| Formula | Space group | Method | ΔHf [eV atom⁻¹] |
|---|---|---|---|
| Hf3NiAu2Al2Sn | Imm2 | DFT-PBEsol | -0.55 |